Calculated properties

* CN* on N-precovered Ru(0001), 3.9 N nm⁻², simulation cell of 1.02 nm² in the surface plane: rev-vdW-DF2 (remark: the search may have missed a lower arrangement of the layer) smallest bond length between C of the adsorbate and Ru of the surface 1.98 angstrom, smallest bond length between N of the adsorbate and Ru of the surface 2.35 angstrom, C–N bond distance in the adsorbate 1.23 angstrom
* CF adsorbed at the bare (110) facet of RuAl, molecularly adsorbed at 1.00 per nm²: rev-vdW-DF2 (remark: at best metastable, as a reacted form is lower in r2SCAN+rVV10) shortest C_ads–Ru_surf bond distance 1.93 angstrom
* CH3C(O)CCCH2 on Ru/Si-terminated RuSi(110) (CsCl prototype): rev-vdW-DF2 smallest bond length between C of the adsorbate and Ru of the surface 2.14 angstrom, smallest bond length between C of the adsorbate and Si of the surface 1.89 angstrom, smallest bond length between O of the adsorbate and Ru of the surface 2.20 angstrom, longest C–C bond in the adsorbed species 1.50 angstrom, C–O bond distance in the adsorbate 1.27 angstrom